Computed values

orthorhombic KLaTi₂O₆ (space group Amm2), started as Amm2; B3LYP; calculated band gap 3.72 eV